Simulation summary

Formula & Space group & Theory & Formation energy [eV/atom] \\
\hline
Cr2FeRhN & Pmm2 & r2SCAN & -0.3 \\